Q: What does r²SCAN give for a Zn atom (with a share of the trapped electrons; neighbours O at 2.02, 2.05, 2.11 and 2.43 Å; nearest metal In at 2.69 Å; 2.67 Å from the defect) at interstitial H (charge -1; as a hydroxyl; nearest metals Ga at 2.3 Å, Ga at 2.4 Å, Ga at 2.7 Å, Zn at 2.7 Å and Zn at 2.7 Å) in non-crystalline InGaZnO₄ (remark: not checked against measurements; a learned potential made the glass; the structure isn't a minimum in HSE06; it may ionize in a larger cell; metals trap two of the electrons, and in HSE06 such forms are almost never as stable as charge +1; includes a lasting rearrangement of the glass; without the cell's charged background, about 0.2 eV higher per unit of positive charge; with the core hole its sign may differ)?
A: The initial-state Zn 1s binding-energy shift (relative to its element's mean in the defect-free film) is 0.64 eV and the initial-state Zn 1s binding-energy shift (relative to the same atom without the defect) is 0.87 eV.